Simulation summary

| Formula | Space group | System | Theory | Remark | Result |
|---|---|---|---|---|---|
| SrO(211) surface | Fm-3m | 15.8 Å slab model cleaved across an interlayer gap of 1.05 Å, relaxed with (1×1) periodicity, each face ending in Sr and O, Sr atom 1.51 Å deeper than the atom nearest the vacuum | r²SCAN | may depend on the slab's thickness | outward displacement from the bulk site 0.01 Å; lateral displacement from the bulk site 0.10 Å; Bader charge 1.55 e; shortest Sr-O distance 2.464 Å |
| gas-phase dissociative ionization e⁻ + SbMe2(NEtMe) → SbMe(NEtMe)⁺ + CH3 + 2 e⁻ | - | - | B2GP-PLYP-D3(BJ)//ωB97X-D3(BJ) | not checked against measurements | thermochemical threshold energy at 0 K 8.58 eV |
| amorphous 3:1:1 indium-gallium-zinc oxide | - | O atom (neighbours Ga at 1.85 Å (which has 3 O), In at 2.15 Å (5 O), In at 2.32 Å (5 O), In at 2.34 Å (5 O); 2.86 Å from the defect) at an O vacancy holding one H (charge 0; as H on metal; the missing O was bonded to 2 In and 2 Zn; nearest metals Zn at 1.8 Å, In at 2.1 Å, Zn at 2.5 Å, In at 2.5 Å and Zn at 3.7 Å) | r²SCAN | a learned potential made the glass; it may ionize in a larger cell; this form is never the stable one in HSE06 | net s spin on the atom (in its PAW sphere) 0.007 electrons; net p spin on the atom (in its PAW sphere) 0.040 electrons |
| bare amorphous Al2O3 | - | O atom (in CH3O; bonded to C, and to Al of the surface; accepting an H bond from O) of reacted MeOH (split into CH3O (on Al) and H (on O)), coverage 0.90 per nm² | r2SCAN ΔSCF on r2SCAN+rVV10 geometries | not checked against measurements; one small patch, and a learned potential made the glass; other products may be lower | core-level O 1s binding-energy shift (relative to O bonded to H and C in gaseous MeOH) -1.82 eV; initial-state part of the O 1s shift (relative to O bonded to H and C in gaseous MeOH) 0.05 eV; final-state (screening) part of the O 1s shift (relative to O bonded to H and C in gaseous MeOH) -1.87 eV |
| isolated Nb adatom at the A-type step (square microfacet) of Cu(111) | - | - | transition-state theory on RPBE with r2SCAN+rVV10's prefactor | the same calculation in r2SCAN+rVV10 missed its lab check on barriers; the adatom is metastable, as it's lower once it enters or rearranges the surface; the prefactor is assumed, and may be tenfold off | rate per path of descending the step by exchange (25 °C) 2.3e+10 s⁻¹; rate per path of descending the step by exchange (100 °C) 5.5e+10 s⁻¹ |
| amorphous indium zinc oxide with an atomic In:Zn ratio of 2:1 | - | O atom (of a hydroxyl; neighbours In at 2.27 Å (which has 6 O), In at 2.31 Å (4 O), In at 2.32 Å (6 O); H at 0.983 Å; 0.98 Å from the defect) at interstitial H (charge -1; as a hydroxyl; nearest metals Zn at 2.4 Å, In at 2.6 Å, In at 2.7 Å, Zn at 2.8 Å and In at 2.9 Å) | r²SCAN | such values missed their lab check; a learned potential made the glass; it may ionize in a larger cell; metals trap two of the electrons, and in HSE06 such forms are almost never as stable as charge +1; includes a lasting rearrangement of the glass | quadrupole coupling C_Q of ¹⁷O -4.96 MHz; field-gradient asymmetry η 0.53 |
| bond-breaking step that turns adsorbed CoH(PF3)4 into adsorbed Co(PF3)4 plus hydrogen adatom on Co/Si-terminated CoSi2(110) | - | - | harmonic transition-state theory on optB88-vdW//rev-vdW-DF2 | the same calculation in rev-vdW-DF2 missed its lab check on barriers | log10 of the forward rate constant in s⁻¹ (200 °C) 8.0; log10 of the forward rate constant in s⁻¹ (300 °C) 8.9; log10 of the forward rate constant in s⁻¹ (400 °C) 9.5; log10 of the backward rate constant in s⁻¹ (300 °C, per site at unit coverages) 11.6; log10 of the reaction probability per collision from the gas (300 °C) -2.6 |
| amorphous 2:1:1 indium-gallium-zinc oxide | - | O atom (bonded to 2 In, 1 Ga and 1 Zn; 3.88 Å from the defect) at interstitial H (charge -1; as H on metal; nearest metals In at 1.8 Å, Ga at 1.9 Å, Ga at 2.7 Å, Ga at 3.2 Å and In at 3.2 Å) | r²SCAN | not checked against measurements; a learned potential made the glass; the structure isn't a minimum in HSE06; usually not the lowest form at this charge; includes a lasting rearrangement of the glass; without the cell's charged background, about 0.2 eV higher per unit of positive charge; with the core hole its sign may differ | initial-state O 1s binding-energy shift (relative to its element's mean in the defect-free film) 0.00 eV; initial-state O 1s binding-energy shift (relative to the same atom without the defect) -0.08 eV |